Simulation summary

GaBi2ScO6 in R3, rhombohedral, under uniaxial strain of -0.5% in the [0001] direction
functional: MACE-MPA-0 (machine-learned potential)
strain energy: 0.139 meV atom⁻¹
stress along the uniaxial loading direction (positive for tension): -0.646 GPa

GaAlIn2O6 in R3, rhombohedral, (0001) biaxial strain, ε = -2%
functional: revPBE
strain energy: 11.33 meV atom⁻¹
average in-plane stress (tensile positive): -8.175 GPa

Zr3Si3N8 in R3, rhombohedral, (0001) biaxial strain, ε = -2.4%
functional: PET-OMAD-S (machine-learned potential)
strain energy: 12.14 meV atom⁻¹
average in-plane stress (tensile positive): -8.038 GPa

InS, sheet, +1.5% uniaxial strain along a shortest lattice vector
functional: PBEsol
strain energy: 1.186 meV atom⁻¹
in-plane uniaxial stress (+ tensile, − compressive): 0.822 N/m

B1 LiCl, (001) biaxial strain, ε = +2%
functional: PBE+D4
strain energy: 2.558 meV atom⁻¹
average in-plane stress (tensile positive): 1.181 GPa

Bi2Ag3SbSe6 in P-3m1, trigonal, strained +2.4% in shear between [1-100] and [0001]
functional: r²SCAN
strain energy: 0.928 meV atom⁻¹
shear stress τ: 0.510 GPa

Ga8P7Sb in Cm, monoclinic, under uniaxial strain of +3% in the [010] direction
functional: GFN1-xTB (tight binding)
strain energy: 5.892 meV atom⁻¹
stress along the uniaxial loading direction (positive for tension): 2.665 GPa

MoZrTe4 in P-6m2, hexagonal, (0001) biaxial strain, ε = +4.5%
functional: rev-vdW-DF2
strain energy: 36.19 meV atom⁻¹
average in-plane stress (tensile positive): 4.537 GPa

Ta2O5 in Cmmm, orthorhombic, (100) biaxial strain, ε = +1%
functional: PET-OMat-S+D3(BJ) (machine-learned potential)
strain energy: 4.079 meV atom⁻¹
average in-plane stress (tensile positive): 4.601 GPa

In5P3As2 in Cm, monoclinic, under uniaxial strain of -2.4% in the [010] direction
functional: PET-OMAD-S (machine-learned potential)
strain energy: 3.806 meV atom⁻¹
stress along the uniaxial loading direction (positive for tension): -1.940 GPa

rutile SnO2 in P42/mnm, tetragonal, uniaxially strained by +1.6% along [001], zero transverse strain
functional: PBE+D3(BJ)
strain energy: 3.453 meV atom⁻¹
stress along the uniaxial loading direction (positive for tension): 5.845 GPa

Ge3N4 in I-43d, cubic, (110) biaxial strain, ε = -1.5%
functional: MACE-MPA-0 (machine-learned potential)
strain energy: 6.090 meV atom⁻¹
average in-plane stress (tensile positive): -5.609 GPa

D022 Al3Ti in I4/mmm, tetragonal, uniaxially strained by -2.4% along [110], zero transverse strain
functional: EAM (force field)
remark: doubtful: it relaxed to a cell whose proportions differ from the given one's by over 8%
strain energy: 3.210 meV atom⁻¹
stress along the uniaxial loading direction (positive for tension): -2.694 GPa

AlGaIn2As4 in Cm, monoclinic, strained +4.5% in shear between [100] and [010]
functional: MACE-MPA-0+D3(BJ) (machine-learned potential)
strain energy: 2.775 meV atom⁻¹
shear stress τ: 0.786 GPa

high quartz (SiO2), under uniaxial strain of +0.75% in the [1-100] direction
functional: r2SCAN+D3(BJ)
strain energy: 0.250 meV atom⁻¹
stress along the uniaxial loading direction (positive for tension): 1.000 GPa

CdHgSTe in R3m, rhombohedral, (10-10) biaxial strain, ε = +0.75%
functional: PET-OMAD-S (machine-learned potential)
strain energy: 0.652 meV atom⁻¹
average in-plane stress (tensile positive): 0.483 GPa